Simulation summary

Al4LaBa (space group #216)
functional: r²SCAN
computed band gap: 0.00 eV

PuRbS4 (space group #125)
functional: HSE06
computed band gap: 2.09 eV